crystal & method & d$_{min}$ (film–substrate) [Å] & interface dipole barrier [eV] \\
\hline
TiSi$_2$(010) [Cmcm] on SrS(100) [Fm$\bar{3}$m] & r²SCAN+rVV10 & 2.30 & 1.32 \\